DFT results

formula; space group; functional; formation energy [eV/atom]
Au6 La1 Sr2; P6/mmm, #191; r²SCAN; -0.8